With HSE06, we obtain for SnSi₆C (P1) a calculated highest occupied to lowest unoccupied eigenvalue gap of 0.083 eV.